DFT results

A-lanthanum(III) oxide, (F_{O} + V_{La}) complex; HSE (remark: the host may rearrange around F_O–v_La(0); F_O–v_La can rearrange into a lower defect; a level of F_O(0) may be missing; the host may rearrange around v_La(0)); pairing energy for neutral pair from neutral constituents (> 0 is attractive): 4.35 eV
o-hafnium dioxide [Pca21], (Mg_{Hf} + Sr_{Hf}) complex; PBE0; pairing energy for (Mg_{Hf}–Sr_{Hf})^-4 from Mg_{Hf}^-2 + Sr_{Hf}^-2 (> 0 is attractive): -0.56 eV
4H-SiC [P63mc], interstitial C next to interstitial C; HSE; pairing energy for Fermi level at the valence band maximum (> 0 is attractive): 1.33 eV; pairing energy for Fermi level in the middle of the gap (> 0 is attractive): 5.38 eV; pairing energy for Fermi level at the conduction band minimum (> 0 is attractive): 3.46 eV; pairing energy for neutral pair from neutral constituents (> 0 is attractive): 5.38 eV
θ-aluminium oxide [C2/m], (N_{O} + N_{O}) complex; HSE; pairing energy for (N_{O}–N_{O})^+3 from N_{O}^+1 + N_{O}^+2 (> 0 is attractive): 2.95 eV; pairing energy for (N_{O}–N_{O})^+2 from N_{O}^+1 + N_{O}^+1 (> 0 is attractive): 2.51 eV; pairing energy for (N_{O}–N_{O})^0 from N_{O}^0 + N_{O}^0 (> 0 is attractive): 2.02 eV; pairing energy for (N_{O}–N_{O})^-2 from N_{O}^-1 + N_{O}^-1 (> 0 is attractive): -0.59 eV
diamond cubic Si [Fd-3m], Sn on Si's site next to interstitial Li; HSE; pairing energy for (Sn_{Si}–Li_{i})^+1 from Sn_{Si}^0 + Li_{i}^+1 (> 0 is attractive): 0.06 eV
ordered Hf0.5Zr0.5O2 [Pc], (Ga_{Hf} + Y_{Hf}) complex, long-range-ordered alloy; PBE0 (remark: the host may rearrange around Ga_Hf–Y_Hf(0)); pairing energy for (Ga_{Hf}–Y_{Hf})^0 from Ga_{Hf}^0 + Y_{Hf}^0 (> 0 is attractive): 0.60 eV
2H-tungsten disulphide [P63/mmc], (Cl_{S} + Mo_{W}) complex; r²SCAN; pairing energy for (Cl_{S}–Mo_{W})^+1 from Cl_{S}^+1 + Mo_{W}^0 (> 0 is attractive): 0.07 eV; pairing energy for (Cl_{S}–Mo_{W})^0 from Cl_{S}^0 + Mo_{W}^0 (> 0 is attractive): 0.29 eV
β-Ga2O3 [C2/m], N on O's site next to Zr on Ga's site; HSE (remark: N_O–Zr_Ga(+5) may not be converged; the host may rearrange around N_O–Zr_Ga(+5)); pairing energy for (N_{O}–Zr_{Ga})^+5 from N_{O}^+4 + Zr_{Ga}^+1 (> 0 is attractive): -2.37 eV
CaF2 [Fm-3m], La on Ca's site next to interstitial F; HSE (remark: the host may rearrange around La_Ca–F_i(-2); the host may rearrange around La_Ca(-1)); pairing energy for (La_{Ca}–F_{i})^-2 from La_{Ca}^-1 + F_{i}^-1 (> 0 is attractive): -0.15 eV
alpha-quartz silicon dioxide, (C_{O} + F_{O}) complex; PBE0 (remark: C_O–F_O(-1) has rearranged away from the named sites); pairing energy for (C_{O}–F_{O})^-1 from C_{O}^0 + F_{O}^-1 (> 0 is attractive): 5.03 eV
zinc-blende GaAs [F-43m], O on As's site next to O on As's site; HSE (remark: the host may rearrange around O_As–O_As(0); the host may rearrange around O_As(-1)); pairing energy for Fermi level at the conduction band minimum (> 0 is attractive): 0.74 eV
wurtzite GaN [P63mc], B on Ga's site next to Cd on Ga's site; r²SCAN; pairing energy for (B_{Ga}–Cd_{Ga})^+1 from B_{Ga}^+1 + Cd_{Ga}^0 (> 0 is attractive): 0.58 eV; pairing energy for (B_{Ga}–Cd_{Ga})^0 from B_{Ga}^0 + Cd_{Ga}^0 (> 0 is attractive): 0.28 eV; pairing energy for (B_{Ga}–Cd_{Ga})^-1 from B_{Ga}^0 + Cd_{Ga}^-1 (> 0 is attractive): 0.24 eV